Relaxed structures from a DFT study of Zr at the coincidence interface of Cu(111) with Ta-terminated rock-salt TaN(111)

They can include metastable forms and reference structures, such as a clean host or a free molecule. Learned potentials proposed many of the starting structures, and made any amorphous part.

A periodic cell (Cu90N27Ta36Zr), relaxed in r2SCAN with the first 31 atoms held:
154
Lattice="8.849 2.1896 0 -6.3207 6.5687 0 -0.1344 -0.0832 24.7872" pbc="T T T"
N 7.215 2.768 20.003
N 2.068 4.055 20.027
N 5.17 4.877 20.002
N -0.067 6.263 20.035
N 3.069 7.155 19.972
N 1.239 1.227 20.11
N 4.241 1.917 20.127
N -2.952 5.534 20.111
N -0.879 3.367 20.163
Ta 1.726 5.855 21.244
Ta 2.958 0.715 21.276
Ta 5.993 1.456 21.348
Ta 3.802 3.659 21.331
Ta 0.859 2.966 21.392
Ta -4.254 4.325 21.374
Ta -1.238 5.134 21.383
Ta -6.3 6.526 21.372
Ta -2.135 2.138 21.494
Cu 2.815 2.217 23.488
Cu 1.881 4.418 23.471
Cu -4.516 6.466 23.514
Cu 0.386 6.465 23.469
Cu 2.893 6.743 23.49
Cu -1.986 6.762 23.5
Cu 0.352 1.827 23.629
Cu 7.64 2.165 23.6
Cu 5.226 2.514 23.591
Cu -0.539 4.129 23.614
Cu -2.955 4.54 23.603
Cu 4.375 4.782 23.573
Cu -2.065 2.259 23.967
Cu 3.163 3.789 0.801
Cu -0.682 5.917 0.809
Cu -5.777 5.996 0.812
Cu 1.848 5.958 0.795
Cu 1.874 1.553 0.881
Cu 4.345 1.587 0.872
Cu 0.672 3.703 0.9
Cu -3.184 5.996 0.88
Cu 4.397 6.063 0.874
Cu 0.487 8.113 0.887
Cu -0.672 1.535 1.021
Cu -1.907 3.817 1.022
Cu 5.599 3.788 1.003
Cu 1.878 3.037 2.949
Cu 0.587 5.23 2.902
Cu 3.11 5.233 2.891
Cu -4.483 5.253 2.936
Cu -0.696 7.398 2.943
Cu 1.846 7.415 2.896
Cu 0.611 0.844 2.977
Cu 3.115 0.852 2.973
Cu -0.663 3.05 2.985
Cu 4.358 3.026 2.971
Cu 6.903 3.021 2.981
Cu 5.623 5.239 2.978
Cu -1.949 5.259 2.982
Cu -1.947 2.308 5.004
Cu 0.579 2.326 4.999
Cu 3.109 2.306 5.042
Cu 5.655 2.301 4.994
Cu 8.185 2.291 5.008
Cu -3.228 4.486 4.994
Cu -0.677 4.52 5.016
Cu 1.846 4.505 4.994
Cu 4.349 4.492 5.008
Cu -4.472 6.684 5.037
Cu -1.945 6.691 5.042
Cu 0.589 6.682 4.991
Cu 3.103 6.683 4.988
Cu -0.686 1.557 7.027
Cu -1.938 3.772 7.029
Cu 5.618 3.778 7.022
Cu 1.795 1.601 7.065
Cu 4.42 1.605 7.066
Cu 0.588 3.801 7.067
Cu 3.074 3.755 7.118
Cu -5.715 5.934 7.115
Cu -3.212 5.901 7.065
Cu 4.334 5.947 7.064
Cu -0.677 5.989 7.112
Cu 1.844 5.954 7.082
Cu 0.607 8.117 7.058
Cu -0.637 2.98 9.018
Cu 6.824 3.006 9.007
Cu 5.646 5.296 9.021
Cu 0.454 0.734 9.172
Zr 3.108 0.851 9.248
Cu 4.34 3.196 9.162
Cu -1.792 5.178 9.156
Cu 3.069 5.235 9.21
Cu 0.61 5.253 9.201
Cu 1.853 7.371 9.198
Cu 1.74 3.092 9.287
Cu -4.479 5.113 9.282
Cu -0.587 7.466 9.283
Cu -1.96 2.284 10.852
Cu 0.455 1.909 11.29
Cu 7.72 2.196 11.273
Cu 5.326 2.587 11.287
Cu -0.397 4.184 11.263
Cu -2.803 4.578 11.264
Cu 4.489 4.892 11.304
Cu 2.013 4.524 11.402
Cu -4.404 6.501 11.444
Cu 0.499 6.511 11.402
Cu 2.981 6.823 11.404
Cu 2.902 2.337 11.463
Cu -1.843 6.822 11.463
Ta -1.94 2.355 13.314
Ta 0.201 0.163 13.495
Ta 5.997 1.52 13.538
Ta 1.021 3.068 13.54
Ta -4.08 4.553 13.489
Ta -1.134 5.249 13.547
Ta 3.098 0.865 13.588
Ta 3.916 3.721 13.563
Ta 1.82 5.948 13.671
N 5.707 3.339 14.665
N 1.439 7.792 14.72
N -0.337 1.835 14.767
N -2.402 3.959 14.775
N 3.643 5.49 14.758
N 0.414 4.626 14.931
N -4.504 6.185 14.851
N 2.616 2.491 14.962
N -1.61 6.889 14.96
Ta 2.257 4.335 16.01
Ta 0.223 6.481 16.02
Ta 7.244 2.797 16.148
Ta 3.017 7.118 16.143
Ta 1.235 1.204 16.21
Ta 4.466 2.175 16.163
Ta -0.873 3.362 16.215
Ta 5.22 4.909 16.151
Ta -2.938 5.562 16.22
N 3.104 0.87 17.197
N 1.021 3.052 17.279
N -1.099 5.264 17.272
N 3.751 3.78 17.461
N 1.725 5.864 17.526
N -0.291 7.97 17.485
N -4.24 4.336 17.578
N -6.344 6.526 17.599
N -2.113 2.151 17.673
Ta -0.277 1.831 18.712
Ta 2.55 2.353 18.71
Ta 5.399 3.087 18.71
Ta -2.375 4.007 18.706
Ta 0.348 4.536 18.712
Ta -4.469 6.22 18.667
Ta -1.756 6.796 18.71
Ta 3.38 5.325 18.89
Ta 1.252 7.531 18.907

A periodic cell (Cu90N27Ta36Zr), relaxed in r2SCAN with the first 31 atoms held:
154
Lattice="8.849 2.1896 0 -6.3207 6.5687 0 -0.1344 -0.0832 24.7872" pbc="T T T"
N 7.215 2.768 20.003
N 2.068 4.055 20.027
N 5.17 4.877 20.002
N -0.067 6.263 20.035
N 3.069 7.155 19.972
N 1.239 1.227 20.11
N 4.241 1.917 20.127
N -2.952 5.534 20.111
N -0.879 3.367 20.163
Ta 1.726 5.855 21.244
Ta 2.958 0.715 21.276
Ta 5.993 1.456 21.348
Ta 3.802 3.659 21.331
Ta 0.859 2.966 21.392
Ta -4.254 4.325 21.374
Ta -1.238 5.134 21.383
Ta -6.3 6.526 21.372
Ta -2.135 2.138 21.494
Cu 2.815 2.217 23.488
Cu 1.881 4.418 23.471
Cu -4.516 6.466 23.514
Cu 0.386 6.465 23.469
Cu 2.893 6.743 23.49
Cu -1.986 6.762 23.5
Cu 0.352 1.827 23.629
Cu 7.64 2.165 23.6
Cu 5.226 2.514 23.591
Cu -0.539 4.129 23.614
Cu -2.955 4.54 23.603
Cu 4.375 4.782 23.573
Cu -2.065 2.259 23.967
Cu 3.155 3.786 0.805
Cu -0.686 5.911 0.811
Cu 1.843 5.955 0.791
Cu 3.065 8.184 0.812
Cu 1.869 1.548 0.884
Cu 4.337 1.582 0.867
Cu 0.667 3.696 0.903
Cu -3.186 5.994 0.882
Cu 4.393 6.062 0.87
Cu 0.481 8.114 0.878
Cu -0.683 1.532 1.032
Cu -1.905 3.809 1.03
Cu 5.587 3.795 1
Cu 0.582 5.22 2.901
Cu 3.101 5.227 2.883
Cu -4.49 5.252 2.93
Cu -0.7 7.393 2.93
Cu 1.835 7.413 2.886
Cu 0.601 0.84 2.982
Cu 3.107 0.845 2.982
Cu -0.66 3.037 3.005
Cu 1.87 3.025 2.962
Cu 4.345 3.009 2.961
Cu 6.869 3.018 2.981
Cu 5.615 5.245 2.984
Cu -1.95 5.252 2.985
Cu -1.964 2.307 5.009
Cu 0.588 2.298 5.046
Cu 5.614 2.277 5.014
Cu 8.143 2.299 4.975
Cu -3.232 4.505 5.005
Cu -0.677 4.505 5.022
Cu 1.841 4.492 4.996
Cu 4.337 4.468 4.971
Cu -4.483 6.682 5.044
Cu -1.934 6.69 5.033
Cu 0.585 6.669 4.983
Cu 3.088 6.679 4.961
Cu 3.098 2.284 5.076
Cu -0.713 1.565 7.037
Cu 5.588 3.733 7.005
Cu -1.968 3.791 7.038
Cu 4.328 5.914 6.996
Cu 0.56 8.104 7.039
Cu 3.056 8.137 7.037
Cu 3.063 3.738 7.108
Cu 0.592 3.771 7.075
Cu 1.845 5.947 7.089
Cu -3.186 5.97 7.068
Cu -0.66 5.96 7.106
Cu 1.823 1.543 7.179
Cu 4.365 1.561 7.158
Cu 6.819 2.948 9.003
Cu -0.685 3.053 9.022
Cu 5.654 5.161 8.984
Cu 0.427 0.82 9.172
Cu 4.298 3.093 9.178
Cu 3.037 5.139 9.203
Cu 0.611 5.202 9.21
Cu -1.817 5.264 9.184
Cu 1.721 7.345 9.194
Cu 3.104 0.927 9.278
Cu 1.741 2.992 9.286
Zr -4.475 5.188 9.265
Cu -0.724 7.447 9.266
Cu -1.955 2.254 10.845
Cu 0.423 1.925 11.314
Cu 7.734 2.189 11.256
Cu 5.346 2.583 11.304
Cu -0.368 4.182 11.271
Cu -2.733 4.514 11.333
Cu 4.486 4.905 11.273
Cu 2.923 2.316 11.389
Cu 2.023 4.522 11.427
Cu 0.457 6.515 11.414
Cu -1.917 6.806 11.376
Cu -4.416 6.598 11.45
Cu 2.932 6.838 11.475
Ta -1.935 2.354 13.322
Ta 0.192 0.147 13.486
Ta 6.005 1.523 13.539
Ta 1.027 3.064 13.536
Ta 3.913 3.709 13.533
Ta -4.087 4.555 13.476
Ta -1.134 5.255 13.532
Ta 3.118 0.878 13.602
Ta 1.805 5.942 13.739
N 5.696 3.344 14.659
N -0.332 1.826 14.761
N -2.402 3.967 14.761
N 3.654 5.481 14.756
N -4.492 6.2 14.824
N 1.447 7.805 14.767
N 0.394 4.6 14.922
N 2.622 2.491 14.956
N -1.606 6.885 14.956
Ta 2.253 4.322 15.991
Ta 0.212 6.459 15.996
Ta 1.241 1.203 16.202
Ta 4.472 2.172 16.165
Ta 7.239 2.818 16.152
Ta -0.876 3.358 16.211
Ta 5.224 4.927 16.155
Ta -2.953 5.553 16.206
Ta 3.082 7.15 16.155
N 3.108 0.867 17.187
N 1.022 3.051 17.273
N -1.108 5.263 17.268
N 3.754 3.784 17.454
N 1.739 5.873 17.494
N -0.278 7.963 17.469
N -0.032 -0.033 17.599
N -4.223 4.328 17.608
N -2.113 2.158 17.686
Ta -0.272 1.838 18.716
Ta 2.552 2.353 18.706
Ta 5.405 3.081 18.704
Ta -2.364 4.01 18.715
Ta 0.354 4.54 18.705
Ta -4.471 6.221 18.666
Ta -1.753 6.804 18.707
Ta 3.377 5.322 18.893
Ta 1.249 7.529 18.902

A periodic cell (Cu90N27Ta36Zr), relaxed in r2SCAN with the first 31 atoms held:
154
Lattice="8.849 2.1896 0 -6.3207 6.5687 0 -0.1344 -0.0832 24.7872" pbc="T T T"
N 7.215 2.768 20.003
N 2.068 4.055 20.027
N 5.17 4.877 20.002
N -0.067 6.263 20.035
N 3.069 7.155 19.972
N 1.239 1.227 20.11
N 4.241 1.917 20.127
N -2.952 5.534 20.111
N -0.879 3.367 20.163
Ta 1.726 5.855 21.244
Ta 2.958 0.715 21.276
Ta 5.993 1.456 21.348
Ta 3.802 3.659 21.331
Ta 0.859 2.966 21.392
Ta -4.254 4.325 21.374
Ta -1.238 5.134 21.383
Ta -6.3 6.526 21.372
Ta -2.135 2.138 21.494
Cu 2.815 2.217 23.488
Cu 1.881 4.418 23.471
Cu -4.516 6.466 23.514
Cu 0.386 6.465 23.469
Cu 2.893 6.743 23.49
Cu -1.986 6.762 23.5
Cu 0.352 1.827 23.629
Cu 7.64 2.165 23.6
Cu 5.226 2.514 23.591
Cu -0.539 4.129 23.614
Cu -2.955 4.54 23.603
Cu 4.375 4.782 23.573
Cu -2.065 2.259 23.967
Cu 3.162 3.797 0.799
Cu -0.688 5.926 0.805
Cu -5.782 6.005 0.813
Cu 1.846 5.968 0.791
Cu 1.871 1.558 0.884
Cu 4.339 1.595 0.873
Cu 0.675 3.709 0.893
Cu -3.185 6.005 0.884
Cu 4.398 6.074 0.868
Cu 0.479 8.124 0.885
Cu -0.679 1.54 1.032
Cu -1.902 3.818 1.022
Cu 5.597 3.802 1.009
Cu 1.879 3.047 2.946
Cu 0.578 5.249 2.883
Cu -4.488 5.271 2.939
Cu 3.108 5.251 2.879
Cu -0.709 7.413 2.945
Cu 1.838 7.433 2.89
Cu 0.607 0.856 2.99
Cu 3.108 0.862 2.984
Cu 4.352 3.041 2.969
Cu 6.887 3.03 2.994
Cu -0.645 3.06 2.986
Cu -1.952 5.265 2.975
Cu 5.623 5.266 2.984
Cu -1.932 2.335 4.984
Cu 0.609 2.333 5.031
Cu 3.105 2.318 5.049
Cu 5.62 2.311 5.015
Cu 8.17 2.312 5.01
Cu -3.235 4.529 5.02
Cu -0.674 4.531 5.002
Cu 1.831 4.536 4.951
Cu 4.35 4.521 4.987
Cu -1.961 6.686 5.042
Cu 0.572 6.705 4.981
Cu 3.088 6.711 4.975
Cu -4.477 6.704 5.075
Cu -0.649 1.593 7.016
Cu -1.944 3.82 7.009
Cu 3.051 3.822 7.038
Cu 5.638 3.81 6.997
Cu 4.316 5.984 7.044
Cu 4.365 1.556 7.096
Cu 0.588 3.816 7.06
Cu -5.752 5.961 7.112
Cu -0.679 5.982 7.096
Cu 1.817 5.994 7.064
Cu 0.562 8.144 7.053
Cu 1.86 1.61 7.17
Cu -3.234 5.956 7.161
Cu 6.957 3.045 8.976
Cu -0.715 3.061 9.002
Cu 5.618 5.429 8.993
Cu 0.574 0.785 9.182
Cu 0.601 5.241 9.2
Cu -1.852 5.309 9.186
Cu 3.014 5.363 9.184
Cu -0.611 7.437 9.243
Cu 1.806 7.449 9.201
Cu 3.073 0.783 9.261
Cu 1.667 3.03 9.264
Zr 4.301 3.123 9.268
Cu -4.504 5.215 9.271
Cu -2.055 2.325 10.814
Cu -0.421 4.211 11.245
Cu 0.333 1.933 11.295
Cu 7.646 2.216 11.262
Cu -2.813 4.644 11.311
Cu 4.455 4.998 11.333
Cu 2.783 2.285 11.408
Cu 2.012 4.534 11.362
Cu 0.462 6.52 11.433
Cu -4.417 6.561 11.366
Cu -1.883 6.918 11.354
Cu 2.942 6.885 11.413
Cu 5.319 2.668 11.555
Ta -1.981 2.311 13.304
Ta 0.191 0.163 13.444
Ta 1.001 3.066 13.529
Ta 3.88 3.7 13.521
Ta -4.109 4.543 13.534
Ta -1.15 5.257 13.508
Ta 3.107 0.872 13.564
Ta 6.024 1.502 13.671
Ta 1.809 5.936 13.684
N -0.347 1.823 14.745
N 5.659 3.364 14.708
N -2.392 3.956 14.732
N 3.626 5.464 14.778
N -4.513 6.232 14.797
N 1.507 7.792 14.771
N 2.621 2.496 14.945
N 0.383 4.615 14.9
N -1.652 6.857 14.954
Ta 2.227 4.328 15.979
Ta 0.188 6.469 15.986
Ta 1.233 1.206 16.186
Ta 4.466 2.144 16.184
Ta 7.258 2.816 16.164
Ta -0.883 3.364 16.195
Ta 5.241 4.955 16.164
Ta -2.963 5.546 16.182
Ta 3.098 7.167 16.153
N 3.093 0.855 17.185
N 1.015 3.052 17.265
N -1.115 5.265 17.261
N 3.757 3.797 17.425
N 1.742 5.883 17.48
N -0.272 7.958 17.476
N -0.022 -0.032 17.604
N -4.228 4.334 17.623
N -2.112 2.153 17.684
Ta -0.267 1.847 18.716
Ta 2.552 2.365 18.699
Ta 5.395 3.077 18.7
Ta -2.367 4.009 18.715
Ta 0.354 4.536 18.701
Ta -4.464 6.225 18.671
Ta -1.751 6.809 18.707
Ta 3.378 5.319 18.889
Ta 1.25 7.526 18.905

A periodic cell (Cu90N27Ta36Zr), relaxed in r2SCAN with the first 31 atoms held:
154
Lattice="8.849 2.1896 0 -6.3207 6.5687 0 -0.1344 -0.0832 24.7872" pbc="T T T"
N 7.215 2.768 20.003
N 2.068 4.055 20.027
N 5.17 4.877 20.002
N -0.067 6.263 20.035
N 3.069 7.155 19.972
N 1.239 1.227 20.11
N 4.241 1.917 20.127
N -2.952 5.534 20.111
N -0.879 3.367 20.163
Ta 1.726 5.855 21.244
Ta 2.958 0.715 21.276
Ta 5.993 1.456 21.348
Ta 3.802 3.659 21.331
Ta 0.859 2.966 21.392
Ta -4.254 4.325 21.374
Ta -1.238 5.134 21.383
Ta -6.3 6.526 21.372
Ta -2.135 2.138 21.494
Cu 2.815 2.217 23.488
Cu 1.881 4.418 23.471
Cu -4.516 6.466 23.514
Cu 0.386 6.465 23.469
Cu 2.893 6.743 23.49
Cu -1.986 6.762 23.5
Cu 0.352 1.827 23.629
Cu 7.64 2.165 23.6
Cu 5.226 2.514 23.591
Cu -0.539 4.129 23.614
Cu -2.955 4.54 23.603
Cu 4.375 4.782 23.573
Cu -2.065 2.259 23.967
Cu 3.162 3.787 0.802
Cu -0.685 5.909 0.808
Cu 1.846 5.952 0.792
Cu 3.072 8.177 0.816
Cu 1.876 1.547 0.877
Cu 4.341 1.586 0.872
Cu 0.667 3.695 0.892
Cu -3.184 5.993 0.884
Cu 4.398 6.061 0.876
Cu 0.483 8.108 0.882
Cu -0.679 1.519 1.019
Cu -1.905 3.807 1.034
Cu 5.598 3.791 1.009
Cu 1.872 3.034 2.938
Cu -4.482 5.248 2.95
Cu 0.582 5.219 2.894
Cu 3.109 5.23 2.89
Cu -0.704 7.39 2.936
Cu 1.843 7.408 2.889
Cu 0.62 0.838 2.969
Cu 3.114 0.847 2.982
Cu -0.657 3.02 2.985
Cu 4.354 3.025 2.972
Cu 6.889 3.008 2.986
Cu -1.952 5.249 2.987
Cu 5.621 5.245 2.997
Cu -1.955 2.288 5.008
Cu 0.602 2.299 5.019
Cu 3.088 2.314 5.03
Cu 5.623 2.282 5.005
Cu 8.193 2.287 4.973
Cu -3.225 4.503 5.04
Cu -0.681 4.477 4.984
Cu 1.843 4.505 4.986
Cu 4.346 4.495 5.012
Cu -1.956 6.678 5.048
Cu 0.581 6.668 4.968
Cu 3.1 6.681 4.99
Cu -4.465 6.683 5.071
Cu -0.656 1.551 7.008
Cu -1.953 3.741 7.038
Cu 5.596 3.74 7.031
Cu 0.602 3.766 7.046
Cu -0.674 5.911 7.041
Cu 0.613 8.126 6.999
Cu 4.325 1.591 7.072
Cu 3.069 3.781 7.108
Cu -5.718 5.928 7.103
Cu 1.829 5.956 7.089
Cu 4.336 5.961 7.071
Cu 1.837 1.573 7.153
Cu -3.199 5.952 7.174
Cu -0.606 3.008 9.011
Cu 6.909 3.082 8.973
Cu 5.586 5.216 9.027
Cu 0.534 0.75 9.178
Cu 4.249 3.128 9.19
Cu -1.882 5.108 9.157
Cu 0.674 5.152 9.2
Cu 3.087 5.261 9.219
Cu 1.923 7.391 9.193
Cu 3.011 0.801 9.273
Cu 1.805 2.981 9.261
Cu -4.42 5.159 9.28
Zr -0.686 7.431 9.272
Cu -1.949 2.307 10.846
Cu 7.707 2.19 11.243
Cu -0.417 4.199 11.249
Cu 0.44 1.932 11.294
Cu -2.824 4.544 11.292
Cu 4.46 4.914 11.305
Cu 2.95 2.279 11.368
Cu 5.343 2.683 11.358
Cu 2.013 4.478 11.414
Cu -4.416 6.532 11.381
Cu 2.963 6.829 11.424
Cu 0.5 6.459 11.484
Cu -1.93 6.765 11.463
Ta -1.968 2.335 13.326
Ta 0.184 0.151 13.476
Ta 5.979 1.512 13.521
Ta 1.006 3.063 13.529
Ta 3.9 3.709 13.55
Ta -4.104 4.543 13.494
Ta -1.145 5.253 13.53
Ta 3.076 0.879 13.6
Ta 1.82 5.94 13.747
N 5.681 3.323 14.679
N 1.421 7.806 14.735
N -0.346 1.829 14.75
N -2.407 3.962 14.755
N 3.661 5.469 14.797
N -4.504 6.194 14.82
N 0.383 4.613 14.915
N 2.611 2.495 14.957
N -1.618 6.892 14.952
Ta 2.229 4.322 15.984
Ta 0.206 6.469 16.002
Ta 3.06 7.163 16.148
Ta 1.228 1.201 16.19
Ta 4.463 2.167 16.179
Ta 7.244 2.807 16.155
Ta -0.881 3.361 16.208
Ta 5.243 4.926 16.163
Ta -2.95 5.552 16.201
N 3.093 0.861 17.185
N 1.015 3.047 17.275
N -1.109 5.265 17.269
N 3.749 3.796 17.44
N 1.736 5.875 17.493
N -0.281 7.965 17.48
N -0.026 -0.032 17.608
N -4.233 4.335 17.591
N -2.104 2.152 17.691
Ta -0.271 1.839 18.718
Ta 2.557 2.358 18.703
Ta 5.395 3.086 18.7
Ta -2.368 4.009 18.713
Ta 0.352 4.54 18.705
Ta -4.467 6.224 18.67
Ta -1.758 6.804 18.707
Ta 3.376 5.322 18.887
Ta 1.251 7.529 18.91

A periodic cell (Cu90N27Ta36Zr), relaxed in r2SCAN with the first 31 atoms held:
154
Lattice="8.849 2.1896 0 -6.3207 6.5687 0 -0.1344 -0.0832 24.7872" pbc="T T T"
N 7.215 2.768 20.003
N 2.068 4.055 20.027
N 5.17 4.877 20.002
N -0.067 6.263 20.035
N 3.069 7.155 19.972
N 1.239 1.227 20.11
N 4.241 1.917 20.127
N -2.952 5.534 20.111
N -0.879 3.367 20.163
Ta 1.726 5.855 21.244
Ta 2.958 0.715 21.276
Ta 5.993 1.456 21.348
Ta 3.802 3.659 21.331
Ta 0.859 2.966 21.392
Ta -4.254 4.325 21.374
Ta -1.238 5.134 21.383
Ta -6.3 6.526 21.372
Ta -2.135 2.138 21.494
Cu 2.815 2.217 23.488
Cu 1.881 4.418 23.471
Cu -4.516 6.466 23.514
Cu 0.386 6.465 23.469
Cu 2.893 6.743 23.49
Cu -1.986 6.762 23.5
Cu 0.352 1.827 23.629
Cu 7.64 2.165 23.6
Cu 5.226 2.514 23.591
Cu -0.539 4.129 23.614
Cu -2.955 4.54 23.603
Cu 4.375 4.782 23.573
Cu -2.065 2.259 23.967
Cu 3.154 3.783 0.796
Cu -0.692 5.914 0.811
Cu 1.836 5.956 0.792
Cu 3.06 8.185 0.809
Cu 1.866 1.549 0.884
Cu 4.333 1.586 0.875
Cu 0.662 3.697 0.9
Cu -3.191 5.996 0.883
Cu 4.385 6.067 0.865
Cu 0.471 8.114 0.881
Cu -0.687 1.532 1.029
Cu -1.911 3.813 1.032
Cu 5.59 3.796 1.002
Cu 0.568 5.222 2.899
Cu 3.09 5.222 2.872
Cu -4.501 5.255 2.933
Cu -0.718 7.393 2.948
Cu 1.822 7.412 2.884
Cu 0.594 0.837 2.977
Cu 3.102 0.848 2.984
Cu -0.67 3.039 2.999
Cu 1.864 3.026 2.952
Cu 4.347 3.027 2.964
Cu 6.871 3.015 2.988
Cu -1.964 5.256 2.995
Cu 5.597 5.257 2.977
Cu 3.072 6.662 4.945
Cu -1.991 2.316 4.981
Cu 0.575 2.299 5.021
Cu 3.111 2.305 5.041
Cu 5.611 2.28 5.022
Cu 8.147 2.285 4.987
Cu -3.257 4.517 5.024
Cu -0.7 4.505 5.02
Cu 1.823 4.487 4.984
Cu 4.327 4.497 4.995
Cu -4.491 6.682 5.045
Cu 0.559 6.664 4.981
Cu -1.972 6.685 5.082
Cu -0.745 1.569 6.996
Cu -2.001 3.798 7.021
Cu 5.568 3.76 7.006
Cu 0.571 8.094 7.045
Cu 3.072 8.076 7.033
Cu 1.852 1.588 7.09
Cu 0.571 3.759 7.063
Cu 3.066 3.768 7.098
Cu 1.809 5.923 7.065
Cu -0.699 5.955 7.115
Cu 4.308 5.951 7.056
Cu 4.369 1.57 7.167
Cu -3.267 5.963 7.171
Cu 6.707 2.931 8.989
Cu -0.752 3.087 8.992
Cu 5.598 5.201 9.006
Cu 1.768 3.097 9.237
Cu 4.233 3.092 9.192
Cu 0.55 5.187 9.201
Cu 3.07 5.25 9.2
Cu -1.913 5.266 9.178
Cu 1.752 7.274 9.186
Zr 0.516 0.752 9.255
Cu 3.163 0.86 9.268
Cu -4.406 5.093 9.267
Cu -0.683 7.408 9.279
Cu -1.971 2.207 10.822
Cu 7.637 2.136 11.316
Cu 5.261 2.56 11.326
Cu -0.39 4.138 11.263
Cu -2.78 4.484 11.287
Cu 4.465 4.875 11.279
Cu 2.827 2.26 11.353
Cu 2.015 4.502 11.411
Cu -4.317 6.449 11.406
Cu 0.464 6.462 11.411
Cu -1.889 6.787 11.383
Cu 2.966 6.836 11.372
Cu 0.369 1.886 11.517
Ta -1.908 2.347 13.31
Ta 0.218 0.144 13.473
Ta 3.91 3.7 13.519
Ta -4.081 4.535 13.492
Ta -1.136 5.257 13.513
Ta 3.105 0.88 13.57
Ta 6.004 1.515 13.575
Ta 1.031 3.096 13.617
Ta 1.826 5.951 13.678
N 5.697 3.356 14.649
N 1.462 7.801 14.74
N -0.327 1.813 14.79
N -2.387 3.96 14.751
N 3.646 5.474 14.758
N -4.487 6.198 14.822
N 0.395 4.65 14.934
N -1.625 6.873 14.948
N 2.647 2.492 14.966
Ta 2.255 4.334 15.995
Ta 0.211 6.484 16.011
Ta 5.232 4.929 16.144
Ta 3.061 7.152 16.149
Ta 1.261 1.189 16.213
Ta 4.482 2.164 16.158
Ta 7.228 2.8 16.153
Ta -0.879 3.365 16.218
Ta -2.942 5.548 16.199
N 3.122 0.86 17.194
N 1.022 3.05 17.267
N -1.103 5.268 17.272
N 3.765 3.784 17.448
N 1.741 5.872 17.504
N -0.289 7.959 17.49
N -0.035 -0.027 17.599
N -4.232 4.331 17.597
N -2.109 2.155 17.678
Ta -0.269 1.843 18.717
Ta 2.548 2.356 18.703
Ta 5.411 3.079 18.709
Ta -2.371 4.008 18.711
Ta 0.356 4.535 18.707
Ta -4.475 6.222 18.665
Ta -1.756 6.799 18.714
Ta 3.383 5.321 18.896
Ta 1.25 7.528 18.903
